CHA-type SiO2 at 270 K and 2 bar by PBE-D3(BJ) => framework energy relative to the quartz phase 14.2 kJ/mol per T